Calculated properties

Hf2CoCu (space group Fm-3m) | DFT-PBE | formation energy per atom -0.24 eV/atom
Mg3PCl3 (space group Pm-3m, No. 221) | DFT-r2SCAN | formation energy per atom -1.63 eV/atom
TbFeSi2 (space group Cmcm, No. 63) | DFT-PBE | formation energy per atom -0.68 eV/atom
CsLaTe4 (space group P4/nbm, No. 125) | DFT-PBE | formation energy per atom -1.03 eV/atom